Calculated properties

| compound | symmetry | system | theory | typical distance from Mg to the nearest Mg [Å] | typical distance from Mg to the nearest Al [Å] | typical distance from Mg to the nearest Ni [Å] | typical distance from Al to the nearest Al [Å] | typical distance from Al to the nearest Ni [Å] | typical distance from Ni to the nearest Ni [Å] |
|---|---|---|---|---|---|---|---|---|---|
| nickel monoaluminide | Pm-3m | magnesium atoms randomly occupying aluminum lattice sites, 6.1 per 100 lattice sites, or 12% of the Al sites | GGA-PBEsol | 3.65 | 2.86 | 2.51 | 2.86 | 2.45 | 2.80 |